* Ac2N2Te in C2/c: r2SCAN with spin–orbit coupling valence-band spin-splitting energy 0.00 meV, spin-splitting parameter α of the valence band 0.00 eV Å, conduction-electron spin splitting 0.00 meV, conduction-band spin-splitting constant α 0.00 eV Å